Computed values

Within PBEsol, a Ta2W3Mo2(10-11) slab in R-3m, No. 166 (11.4 Å thick) is found to have an E_surf of 3.62 J/m².
Within MACE-MPA-0 (machine-learned potential), BaSbAsO6 in P312 is found to have an enthalpy of formation of -1.99 eV atom⁻¹.
Within HSE06, a ZrGe2O6(11-20) slab in P-31m, No. 162 (9.8 Å thick) is found to have an E_surf of 1.26 J/m².
Within PBEsol, Ta3MoC2 in P3m1, No. 156 is found to have an average DOS within approximately ±0.4 eV of the Fermi level of 0.334 states/eV per atom.
The (010) surface of CdHgSe2 in Cm (10.8 Å film) was studied in HISS, where its theoretical bandgap energy equals 1.77 eV.
Within r2SCAN+SOC, Au3Cu5Sn8 in P-3m1, No. 164 is found to have an average DOS within approximately ±0.4 eV of the Fermi level of 0.322 states/eV per atom.
The (010) surface of CoPt2Ni3 in Cm (5.3 Å film) was studied in HSE06, where its theoretical bandgap energy equals 0.00 eV.
Within PBEsol, Mg2PtAg3O6 in C2/m, No. 12 is found to have a Debye temperature ΘD from the average sound velocity of 333.9 K.